* cubic U$_3$ReO$_{12}$ (space group Im-3m, #229): HISS (remark: doubtful) density of states within about 0.4 eV of the Fermi energy 0.198 states/eV per atom, spin polarisation near the Fermi level 97.23 %